Calculated properties

Task: estimate the PBEsol ΔSCF on r²SCAN geometries result for As on Ga's site next to Mg on Ga's site in zinc-blende GaAs (F-43m) (charge -1, atom: Mg with 4 As at 2.53 to 2.55 Å, part of the defect) (remark: such values missed their lab check, which had only other elements; one k-point can split like atoms by about 0.3 eV; the frozen core may make Mg's shifts 10 to 20% too large).
Answer: core-level Mg 2p binding-energy shift (relative to Mg on Ga's site at charge -1) 0.12 eV

Q: What does LDA on r²SCAN+rVV10 geometries give for a short-circuited Pt(111)/wurtzite AlN(0001)/Pt(111) capacitor (8 cation planes thick, fcc Pt strained to fit the film, abrupt single-domain model, with 1/3 N added for each outermost cation at its top interface) (remark: not checked against measurements; an electrode reconstructed; such voltages were far off in lab checks, mostly with the wrong sign)?
A: The built-in voltage (top electron barrier minus bottom, at zero displacement field) is -0.64 V.

Q: What does HSE06 on r²SCAN+rVV10 geometries give for a bilayer of PtSSe (Se-Pt-S from the bottom) on SnS2 in AbC AcB stacking (sites lettered from the bottom, anions in capitals, strained to a common lattice) (remark: not checked against measurements)?
A: The valence band maximum relative to the vacuum above (at 0.41 of the way from Γ to K) is -6.953 eV, the share of the valence band maximum on layer 1 from the bottom is 3 %, the share of the valence band maximum on layer 2 from the bottom is 97 %, the conduction band minimum relative to the vacuum above (at M) is -5.664 eV, the share of the conduction band minimum on layer 1 from the bottom is 96 % and the share of the conduction band minimum on layer 2 from the bottom is 4 %.

Task: estimate the HSE06-D3(BJ)//r²SCAN+rVV10 with a ωB97M-V cluster correction result for the ligand transfer F* + CCl4 → Cl* + CFCl3, which hands Cl to a top Si atom (originally bonded to 3 O and 1 F) on crystalline SiO2 in the α-cristobalite form, (101) face, with 4.9 F atoms/nm² (1.63 nm² cell) (remark: not checked against measurements).
Answer: adsorption energy before reaction (negative if bound) -0.38 eV, reaction energy (from the separated reactants to the separated products) 0.27 eV, reaction energy (from the separated reactants to the adsorbed products, before desorption) -0.08 eV and desorption energy of the gaseous product 0.35 eV

Task: estimate the PBEsol on r²SCAN geometries result for the Ta interstitial (Ta_i) in ruthenium monosilicide (Pm-3m) (remark: not checked against measurements; it pushes an atom of Si off its site).
Answer: solution energy (against bulk Ta) 7.07 eV

Q: What does DFT-r2SCAN give for an O atom (bonded to 3 Ga; to 4 Ga without the defect; 2.50 Å from the defect) at interstitial H (charge -1; as a hydroxyl; nearest metals Ga at 2.5 Å, Ga at 2.5 Å, Ga at 2.6 Å, Ga at 2.6 Å and Ga at 3.0 Å) in amorphous In-Ga oxide (In:Ga = 1:5) (remark: such values missed their lab check; a learned potential made the glass; metals trap two of the electrons, and in HSE06 such forms are almost never as stable as charge +1)?
A: The quadrupole coupling C_Q of ¹⁷O is 4.53 MHz and the field-gradient asymmetry η is 0.39.

Task: estimate the PBEsol + non-self-consistent spin-orbit coupling on rescaled r²SCAN geometries result for a freestanding (0001) thin film (t = 1.75 nm) of tantalum disilicide (P6_222) (8 atomic layers, 300 K, current along [10-10]) (remark: not checked against measurements).
Answer: ballistic conductance per width 9.66 G₀/nm, ballistic conductance per cross-sectional area 0.429 ×10¹⁵ S/m², ratio to the bulk's ballistic conductance per area 1.19 and ratio to the bulk's conductivity (at the same constant relaxation time) 0.793

Q: What does r²SCAN+rVV10 give for a shorted capacitor of wurtzite Zn0.67Mg0.33O (0001) between N-ended ZrN(111) electrodes (8 cation planes thick, ordered alloy with zigzag chains of the rarer cation, rock-salt ZrN strained to fit the film, abrupt single-domain model) (remark: not checked against measurements)?
A: The lower principal strain of the electrode to fit the film (positive if tensile) is 0.0 % and the higher principal strain of the electrode to fit the film (positive if tensile) is 0.1 %.